TaW3Mo4 (Pmmm), neutral vacancy on the W sublattice (site 1 of 2), 32-atom supercell, referenced to the pure elements
functional: OFR2
remark: doubtful: it includes the strain energy of another functional's geometry
formation energy: 3.75 eV

La2VIr4Si3 (P-4m2)
functional: HISS
density of states N(E) averaged over approximately E_F ± 0.4 eV: 0.356 states/eV per atom
spin polarization near E_F: -8.60 %
maximum site-projected spin moment: 1.810 Bohr magnetons